WRhNiAg (space group P4mm); PET-OMat-S (machine-learned potential); cell volume per atom: 15 A^3/atom